{"formula": "ScIBr", "sg": "P21/m", "xc": "rVV10", "DOS within ~0.4 eV of EF [states/eV per atom]": 0.783, "Hill shear modulus [GPa]": 11.85, "E_Hill [GPa]": 30.34, "ν_VRH": 0.280}
{"formula": "V3Co7", "sg": "C2/m, No. 12", "xc": "LDA", "DOS within ~0.4 eV of EF [states/eV per atom]": 1.030}
{"formula": "Sr2NiCuP2", "sg": "P-6m2, No. 187", "case": "neutral P vacancy (VP) (next to 3 Cu), periodic cell with 24 atoms", "xc": "vdW-DF-cx", "remark": "doubtful", "DOS within ~0.4 eV of EF [states/eV per atom]": 0.428}
{"formula": "Ti2Ga", "sg": "I4/mmm", "xc": "r2SCAN+SOC", "DOS within ~0.4 eV of EF [states/eV per atom]": 0.653}
{"formula": "PtCu3", "sg": "Pm-3m", "case": "Li substituting for Pt, 1 in 8", "xc": "PBEsol", "DOS within ~0.4 eV of EF [states/eV per atom]": 0.411}
{"formula": "CaNi4Au8", "sg": "C2/m", "case": "neutral Au interstitial, 26-atom cell", "xc": "PBEsol", "remark": "doubtful: a label or description may not fit the structure that was computed", "DOS within ~0.4 eV of EF [states/eV per atom]": 0.687}
{"formula": "MoNiCu", "sg": "P-6m2, No. 187", "case": "neutral antisite Mo on the Ni sublattice (MoNi), periodic cell with 36 atoms", "xc": "LDA", "DOS within ~0.4 eV of EF [states/eV per atom]": 0.560}
{"formula": "rock-salt NbC", "sg": "Fm-3m", "xc": "LAK", "DOS within ~0.4 eV of EF [states/eV per atom]": 0.350}
{"formula": "MgLaNi2As2", "sg": "C2/m, No. 12", "case": "In-for-Mg substitution (InMg), 1 in every 4 substituted", "xc": "PBEsol", "DOS within ~0.4 eV of EF [states/eV per atom]": 0.460}
{"formula": "Sr2PtNi3Sb4", "sg": "P-4m2, No. 115", "case": "neutral antisite Pt on the Sb sublattice (PtSb) (site 2 of 3), periodic cell with 30 atoms", "xc": "PBEsol", "DOS within ~0.4 eV of EF [states/eV per atom]": 0.605}
{"formula": "KReBr6", "sg": "R-3, No. 148", "case": "Mn-for-Re substitution (MnRe), 1 in every 4 substituted", "xc": "SCAN+rVV10", "remark": "doubtful: the average over energy may be far from the value at the Fermi level itself, and can even change the other way", "DOS within ~0.4 eV of EF [states/eV per atom]": 0.563, "spin polarization ratio near the Fermi energy [%]": 51.27}
{"formula": "La4BiAsSe2", "sg": "P2/m", "xc": "LAK", "DOS within ~0.4 eV of EF [states/eV per atom]": 0.420}
{"formula": "Au2AgSn", "sg": "P4/mmm, No. 123", "case": "neutral antisite Au on the Ag sublattice (AuAg), periodic cell with 32 atoms", "xc": "r²SCAN", "DOS within ~0.4 eV of EF [states/eV per atom]": 0.285}
{"formula": "Na2RuF6", "sg": "P-31m, No. 162", "case": "neutral F vacancy (VF), periodic cell with 27 atoms", "xc": "HSE06", "DOS within ~0.4 eV of EF [states/eV per atom]": 0.005, "total spin moment ms of the cell [Bohr magnetons]": 7, "largest on-site spin moment [Bohr magnetons]": 2.020}
{"formula": "NiGe", "sg": "P4/nmm", "case": "Fe substituting for Ni, 1 in 16", "xc": "HSE06", "DOS within ~0.4 eV of EF [states/eV per atom]": 0.181}
{"formula": "Ga3AlN3As", "sg": "Cm, No. 8", "xc": "HSE06", "DOS within ~0.4 eV of EF [states/eV per atom]": 0.039}
{"formula": "Au2Cu2SnSb", "sg": "I4mm, No. 107", "xc": "r²SCAN", "DOS within ~0.4 eV of EF [states/eV per atom]": 0.314}
{"formula": "LuCo2Ge2", "sg": "I4/mmm", "case": "Ta substituting for Lu, 1 in 5", "xc": "HSE06", "DOS within ~0.4 eV of EF [states/eV per atom]": 0.267}
{"formula": "B20 PtAl", "sg": "P2_13, No. 198", "case": "Si-for-Al substitution (SiAl), 1 in every 16 substituted", "xc": "PBEsol", "DOS within ~0.4 eV of EF [states/eV per atom]": 0.117}
{"formula": "BaCa3Al8", "sg": "R3m, No. 160", "case": "neutral antisite Ba on the Ca sublattice (BaCa) (next to 12 Al, 3 Ba and 1 Ca), periodic cell with 48 atoms", "xc": "HSE06", "DOS within ~0.4 eV of EF [states/eV per atom]": 0.432}
{"formula": "AlB6P5As2", "sg": "Cm, No. 8", "xc": "PBEsol", "DOS within ~0.4 eV of EF [states/eV per atom]": 0.147}
{"formula": "CoNiAl", "sg": "I4_1md, No. 109", "case": "Ge-for-Al substitution (GeAl) (next to 2 Al, 6 Co and 4 Ni), dopant: Ge, 25%", "xc": "r²SCAN", "DOS within ~0.4 eV of EF [states/eV per atom]": 0.630, "spin polarization ratio near the Fermi energy [%]": -33.63, "largest on-site spin moment [Bohr magnetons]": 1.762}
{"formula": "WGe2", "sg": "I4/mmm, No. 139", "case": "Cr-for-Ge substitution (CrGe), 1 in every 18 substituted", "xc": "r²SCAN", "DOS within ~0.4 eV of EF [states/eV per atom]": 0.285, "spin polarization ratio near the Fermi energy [%]": 24.27, "total spin moment ms of the cell [Bohr magnetons]": 2.692, "largest on-site spin moment [Bohr magnetons]": 3.164}
{"formula": "trilayer nickelate La4Ni3O8", "case": "Co-for-Ni substitution (CoNi) (site 2 of 2), 1 in every 6 substituted", "xc": "PBEsol", "DOS within ~0.4 eV of EF [states/eV per atom]": 0.369, "spin polarization ratio near the Fermi energy [%]": -40.80, "total spin moment ms of the cell [Bohr magnetons]": 2.637, "largest on-site spin moment [Bohr magnetons]": 0.901}
{"formula": "Hf2TiTaS2Te5Se", "sg": "Pm", "xc": "LDA", "DOS within ~0.4 eV of EF [states/eV per atom]": 0.457}
{"formula": "Ti4Si3Ge", "sg": "P2/m, No. 10", "case": "As-for-Si substitution (AsSi) (site 1 of 3), dopant: As, 16.7%", "xc": "HSEsol", "DOS within ~0.4 eV of EF [states/eV per atom]": 0.391}
{"formula": "CuBi4Te7", "sg": "P-3m1", "case": "Sn substituting for Bi (site 2 of 2), 1 in 12", "xc": "rVV10", "DOS within ~0.4 eV of EF [states/eV per atom]": 0.539}
{"formula": "HfCoPtIn", "sg": "R3m, No. 160", "case": "Ge-for-In substitution (GeIn), 1 in every 8 substituted", "xc": "HSE12s", "DOS within ~0.4 eV of EF [states/eV per atom]": 0.115, "total spin moment ms of the cell [Bohr magnetons]": 0.005, "largest on-site spin moment [Bohr magnetons]": 1.954}
{"formula": "famatinite Cu3SbS4", "sg": "I-42m, No. 121", "case": "Hf-for-Sb substitution (HfSb), 1 in every 4 substituted", "xc": "r2SCAN+SOC", "DOS within ~0.4 eV of EF [states/eV per atom]": 0.379}
{"formula": "In3S4", "sg": "I4_1/amd, No. 141", "case": "Mg-for-In substitution (MgIn) (6-fold site), 1 in every 12 substituted", "xc": "PBEsol", "DOS within ~0.4 eV of EF [states/eV per atom]": 0.281}
{"formula": "Hf3Au2CuAl3", "sg": "P31m, No. 157", "case": "neutral Al vacancy (VAl), periodic cell with 27 atoms", "xc": "r2SCAN+SOC", "DOS within ~0.4 eV of EF [states/eV per atom]": 0.412}
{"formula": "NiHfAs2", "sg": "Pnma", "xc": "r2SCAN+rVV10", "DOS within ~0.4 eV of EF [states/eV per atom]": 0.452}